DFT results

We ran HSE06@PBE on Al2BAs3 (space group I-4m2) and found that its calculated smallest valence-to-conduction band gap at the same k-point is 1.601 eV. We ran PBEsol0 on RbN3 (space group P4/mmm) ((100) in-plane biaxial strain of +3%) and found that its calculated smallest valence-to-conduction band gap at the same k-point is 5.551 eV. We ran r²SCAN on BaMg2P2 (space group P-3m1) (on the lattice of BaCd2P2) and found that its calculated smallest valence-to-conduction band gap at the same k-point is 2.160 eV. When hexagonal ZnS (under uniaxial strain of +1% in the [0001] direction, other dimensions fixed) is calculated with HSE06@PBE, the calculated smallest valence-to-conduction band gap at the same k-point is 3.401 eV. Experiment gives unstrained ZnS (2H, P63mc) a band gap of 3.91 eV (2 K, gap at Gamma).